{"formula": "tetragonal BaCu2S2", "case": "-1.5% uniaxial deformation along [110]", "xc": "vdW-DF-cx", "remark": "without LO-TO splitting", "top zone-centre optical mode [cm⁻¹]": 299}
{"formula": "Sr2ScTaO6", "sg": "P4/mmm", "xc": "SevenNet-0 (machine-learned potential)", "remark": "without LO-TO splitting", "top zone-centre optical mode [cm⁻¹]": 772}
{"formula": "Li3AgH4Se4", "sg": "P2", "xc": "PET-OMAD-S (machine-learned potential)", "remark": "doubtful: it relaxed to a cell whose proportions differ from the given one's by over 8%; without LO-TO splitting", "top zone-centre optical mode [cm⁻¹]": 2242}
{"formula": "IrGe", "sg": "P6_3mc", "xc": "HSEsol", "remark": "without LO-TO splitting", "top zone-centre optical mode [cm⁻¹]": 278}
{"formula": "CoPtGeSi3", "sg": "R3m", "xc": "HSE06 hybrid DFT", "remark": "without LO-TO splitting", "top zone-centre optical mode [cm⁻¹]": 373}
{"formula": "HfNi6Sb", "sg": "P4/mmm", "xc": "SevenNet-l3i5 (machine-learned potential)", "remark": "without LO-TO splitting", "top zone-centre optical mode [cm⁻¹]": 243}
{"formula": "BaCaSb", "sg": "P4/nmm", "xc": "PBEsol+D3(BJ)", "remark": "without LO-TO splitting", "top zone-centre optical mode [cm⁻¹]": 218}
{"formula": "Cd2ZnS2Se", "sg": "P3m1", "case": "P = 4.5 GPa", "xc": "PET-MAD-S 1.6 (machine-learned potential)", "remark": "without LO-TO splitting", "top zone-centre optical mode [cm⁻¹]": 332}
{"formula": "C10H10Cl4N2Pt", "sg": "C2/m", "case": "P = 1 GPa", "xc": "HSE06+D3(BJ)", "remark": "without LO-TO splitting", "top zone-centre optical mode [cm⁻¹]": 3291}
{"formula": "Nb3MoN2", "sg": "P3m1", "xc": "GGA-PBEsol", "remark": "without LO-TO splitting", "top zone-centre optical mode [cm⁻¹]": 552}
{"formula": "TaV7", "sg": "I4/mmm", "xc": "r2SCAN meta-GGA", "remark": "without LO-TO splitting", "top zone-centre optical mode [cm⁻¹]": 261}
{"formula": "Zr2Ti2BiSb", "sg": "I4mm", "xc": "r2SCAN meta-GGA", "remark": "without LO-TO splitting", "top zone-centre optical mode [cm⁻¹]": 289}
{"formula": "CaYAg2Sn2", "sg": "P-3m1", "xc": "PET-MAD-S 1.6 (machine-learned potential)", "remark": "without LO-TO splitting", "top zone-centre optical mode [cm⁻¹]": 203}
{"formula": "Pt3PdNi4", "sg": "Pmm2", "xc": "EAM (force field)", "remark": "without LO-TO splitting", "top zone-centre optical mode [cm⁻¹]": 263}
{"formula": "Mn6Al2BC", "sg": "R-3m", "xc": "PET-OMat-S (machine-learned potential)", "remark": "without LO-TO splitting", "top zone-centre optical mode [cm⁻¹]": 765}
{"formula": "FeCo3Au3", "sg": "Cm", "xc": "MACE-MPA-0 (machine-learned potential)", "remark": "without LO-TO splitting", "top zone-centre optical mode [cm⁻¹]": 207}
{"formula": "Co4PdNi", "sg": "P-6m2", "xc": "EAM (force field)", "remark": "without LO-TO splitting", "top zone-centre optical mode [cm⁻¹]": 307}
{"formula": "In2Ti2Al3Sb7", "sg": "R3m", "xc": "PET-OMat-S (machine-learned potential)", "remark": "without LO-TO splitting", "top zone-centre optical mode [cm⁻¹]": 299}
{"formula": "PbPtO4", "sg": "P2/m", "xc": "SevenNet-l3i5 (machine-learned potential)", "remark": "without LO-TO splitting", "top zone-centre optical mode [cm⁻¹]": 637}
{"formula": "Mo15Sn2Se19", "sg": "R-3c", "case": "(0001) biaxial strain, ε_∥ = -3%, ε_⊥ = 0", "xc": "GGA-PBEsol", "remark": "without LO-TO splitting", "top zone-centre optical mode [cm⁻¹]": 321}
{"formula": "Sc3TiO", "sg": "Pm-3m", "xc": "SevenNet-l3i5 (machine-learned potential)", "remark": "not the ground state; without LO-TO splitting", "top zone-centre optical mode [cm⁻¹]": 213}
{"formula": "CsNa2As", "sg": "R-3m", "xc": "AM05", "remark": "without LO-TO splitting", "top zone-centre optical mode [cm⁻¹]": 199}
{"formula": "Ti3Fe8Al", "sg": "P3m1", "xc": "MACE-MPA-0 (machine-learned potential)", "remark": "without LO-TO splitting", "top zone-centre optical mode [cm⁻¹]": 281}
{"formula": "ordered NiGe0.5Si0.5", "sg": "P4/nmm", "xc": "PET-OMat-S (machine-learned potential)", "remark": "without LO-TO splitting", "top zone-centre optical mode [cm⁻¹]": 406}
{"formula": "KBaAgHfS4", "sg": "P-42c", "xc": "MACE-MPA-0 (machine-learned potential)", "remark": "without LO-TO splitting", "top zone-centre optical mode [cm⁻¹]": 351}
{"formula": "YTiPt6", "sg": "P4/mmm", "xc": "HSE06 hybrid DFT", "remark": "without LO-TO splitting", "top zone-centre optical mode [cm⁻¹]": 235}
{"formula": "Cd2Pt6Si", "sg": "C2/m", "xc": "GGA-PBEsol", "remark": "without LO-TO splitting", "top zone-centre optical mode [cm⁻¹]": 473}
{"formula": "CdGa2GeAs4", "sg": "I-42m", "xc": "GGA-PBEsol", "remark": "without LO-TO splitting", "top zone-centre optical mode [cm⁻¹]": 268}
{"formula": "MgAuSb", "sg": "F-43m", "case": "+1% equibiaxial strain in (001)", "xc": "GGA-PBEsol", "remark": "without LO-TO splitting", "top zone-centre optical mode [cm⁻¹]": 203}
{"formula": "Ni3PdRu4Bi8", "sg": "P-3m1", "xc": "PET-OMat-S (machine-learned potential)", "remark": "without LO-TO splitting", "top zone-centre optical mode [cm⁻¹]": 206}
{"formula": "VB4", "sg": "Immm", "xc": "PET-OMat-S (machine-learned potential)", "remark": "without LO-TO splitting", "top zone-centre optical mode [cm⁻¹]": 871}
{"formula": "InTiTe2", "sg": "P4/mmm", "xc": "SevenNet-0 (machine-learned potential)", "remark": "without LO-TO splitting", "top zone-centre optical mode [cm⁻¹]": 131}